Simulation summary

Ti2Pt3 in Cmcm, #63 by vdW-DF-cx -> density of states within about 0.4 eV of the Fermi level 0.696 states/eV per atom
MgPt2In in P4/mmm, #123 by r2SCAN -> density of states within about 0.4 eV of the Fermi level 0.285 states/eV per atom
Ta5Nb5Ru2 in P2/m, 1 + 1 superlattice by SCAN -> density of states within about 0.4 eV of the Fermi level 0.711 states/eV per atom
Au2Zn3Cu3 in Pmmm, #47, periodic 1/1 multilayer by PBEsol -> density of states within about 0.4 eV of the Fermi level 0.293 states/eV per atom
W2HfVS8 in Pma2, #28, periodic 2/2 multilayer by TASK (remark: doubtful: the average over energy may be far from the value at the Fermi level itself, and can even change the other way) -> density of states within about 0.4 eV of the Fermi level 0.404 states/eV per atom
V2RuPt in Pmmm, 2 + 2 superlattice by PBEsol -> density of states within about 0.4 eV of the Fermi level 1.114 states/eV per atom
Zr3AlC in Pm-3m, #221 by TPSS (remark: doubtful: the average over energy may be far from the value at the Fermi level itself, and can even change the other way) -> density of states within about 0.4 eV of the Fermi level 0.509 states/eV per atom
ordered Hf0.5Zr0.5Nb2N in P4mm, #99, periodic 1/1 multilayer by r2SCAN+SOC -> density of states within about 0.4 eV of the Fermi level 0.774 states/eV per atom
ZrPd2Ga in P63/mmc, #194 by HSE06 -> density of states within about 0.4 eV of the Fermi level 0.438 states/eV per atom
ErIrSi3 in I4mm, #107 by PBEsol+SOC -> density of states within about 0.4 eV of the Fermi level 1.145 states/eV per atom, largest spin moment on one atom 2.353 μB, largest orbital moment on one atom, in size 3.600 μB
MnVFeSi in I-4m2, #119, periodic 3/3 multilayer by PBEsol (remark: doubtful) -> density of states within about 0.4 eV of the Fermi level 1.070 states/eV per atom, spin polarisation near the Fermi level 9.61 %, largest spin moment on one atom 2.070 μB
A15 V3Al by r2SCAN -> density of states within about 0.4 eV of the Fermi level 1.424 states/eV per atom
Ni2CuSn in Amm2, #38 by TM -> density of states within about 0.4 eV of the Fermi level 0.582 states/eV per atom
VMo2 in P-3m1, #164 by rev-vdW-DF2 -> density of states within about 0.4 eV of the Fermi level 0.615 states/eV per atom
Sc3TiNi2 in P4/mmm by r2SCAN+SOC -> density of states within about 0.4 eV of the Fermi level 0.945 states/eV per atom
Zr4Co4NiPd in Pmmm, #47, periodic 1/1 multilayer by BLYP -> density of states within about 0.4 eV of the Fermi level 1.045 states/eV per atom